First-principles data

compound & symmetry & case & method & volume [Å³/atom] \\
\hline
TaMo7 intermetallic & #123 & - & SevenNet-0 (machine-learned potential) & 16 \\
zirconium tantalum carbide ZrTa2C3 & #71 & - & SevenNet-0 (machine-learned potential) & 12 \\
CoCuGa2 intermetallic & #119 & - & MACE-MPA-0 (machine-learned potential) & 13 \\
lithium copper titanium telluride LiCu3TiTe4 & #215 & - & WC & 24 \\
H1 Te1 Tl1 & #2 & - & HSE06+D3 & 31 \\
HfTiNb2Se8 & C2/m & - & optB88-vdW & 23 \\
MgRuGa intermetallic & #47 & - & HISS & 18 \\
Ba3 Cl2 I1 P3 Sr3 & #8 & (001) biaxial strain, ε = -2.4% & r2SCAN & 34 \\